HSE06 fit to orders predicts that ZnFeRhO4 (space group Imma) (transition: Néel) has a Curie-Weiss temperature from HSE06 energy mapping of 37 K.
r2SCAN meta-GGA predicts that TiMnSn4 (space group P6222) has a net spin moment of 0.50 Bohr magnetons per atom.
r2SCAN meta-GGA predicts that a (1-10)-oriented Li2Mn3O7 surface (space group P-1) has a surface energy σ of 0.47 J/m^2.
r2SCAN meta-GGA gives Ga8O5(BO4)(BO3)3 (space group Cm) a D_calc of 4.35 g/cm³, a formation energy with respect to competing phases of 31 meV atom⁻¹ and a cohesive energy of 5.51 eV/atom.
r2SCAN+rVV10 predicts that Pb3As2 (space group R-3m) (spin polarization neglected) has a theoretical E_g of 0.00 eV.
r2SCAN meta-GGA gives RbBS2 (space group R-3c) a D_calc of 2.41 g/cm³, a formation energy with respect to competing phases of -43 meV atom⁻¹ and a cohesive energy of 4.24 eV/atom.
r2SCAN+rVV10 predicts that AlSiTe3 (space group P-31m) has a volume per atom of 29.3 Å^3/atom.
r2SCAN meta-GGA gives Sr2CuSi (space group P21/m) a formation enthalpy of -0.30 eV/atom.
Experimentally, Si (Fd-3m) has a smallest direct gap of 3.5 eV (single crystal, approximate). G0W0@r2SCAN gives diamond cubic silicon (space group Fd-3m) a smallest direct energy gap from single-shot GW with r²SCAN orbitals and eigenvalues of 3.39 eV and a difference between the direct and fundamental band gaps (G0W0 from r2SCAN) of 2.07 eV.
PBEsol+DMFT at 600 K with a fixed double counting, paramagnetic predicts that MnCo2Ga4 (space group R-3m) (double counting: fixed, bands: pbesol, kelvin: 600) has an energy gap from paramagnetic DMFT of 0.0 eV, a largest screened local moment along one axis from paramagnetic DMFT of 2.87 Bohr magnetons and a largest DMFT instantaneous local moment m_inst along the spin quantisation axis of 3.15 Bohr magnetons.
r2SCAN meta-GGA predicts that a (110)-oriented LiCo5S8 surface (space group F-43m) has an electron work function of 5.30 eV.
HSE06 hybrid DFT gives yttrium orthoferrite (space group R-3c) an average altermagnetic spin splitting (HSE06) of 0.021 eV.
r2SCAN+rVV10 gives Li2Mo3S4 (space group P1) a shear elastic modulus of 38 GPa and an E of 98 GPa.
AFQMC on cohesion (against r2SCAN) gives SrBi2O6 (space group P-31m) a change in cohesive energy on going from DFT to auxiliary-field QMC of -0.05 eV/atom.
Measurements on Ce3Al (P63/mmc) find a density of 6.342 g/cm³ (hexagonal, X-ray density). r2SCAN meta-GGA predicts that α-Ce3Al has a D_calc of 7.03 g/cm³, a formation energy with respect to competing phases of 17 meV atom⁻¹, a cohesive energy of 4.09 eV/atom and a DOS(E_F) of 1.79 per eV per atom.
HSE06 hybrid DFT predicts that In2TeS2 (space group Cc) has a theoretical E_g of 1.00 eV.
HSE06 hybrid DFT gives Zn4BeS5 (space group I-4) a theoretical min. direct gap of 3.88 eV.
the RPA on the bulk modulus (on r2SCAN's orbitals) predicts that Sc2AsSe (space group P63/mmc) has a bulk modulus K calculated within the RPA of 88.3 GPa.
HSE06 hybrid DFT predicts that LiUO2(PO4)·4H2O (space group P4/n) has a theoretical min. direct gap of 4.86 eV.
diffusion Monte Carlo on cohesion (with LDA's fixed nodes) predicts that AlAsO4 (space group I-4) has a DMC cohesive energy of 5.18 eV/atom.
r2SCAN+rVV10 gives MgCdSeS (space group P3m1) a formation enthalpy of -1.15 eV/atom.
r2SCAN meta-GGA gives Cu7Ga (space group Fm-3m) a volume per atom of 11.8 Å^3/atom.
the RPA on formation and cohesion (on r2SCAN's orbitals) predicts that Cu3Ag (space group P4/nmm) has a cohesive energy in the random-phase approximation of 3.09 eV/atom and an ACFDT-RPA formation energy of 0.034 eV/atom.
r2SCANh predicts that Ba4Sn3O10 (space group Cmce) has a theoretical E_g of 4.63 eV.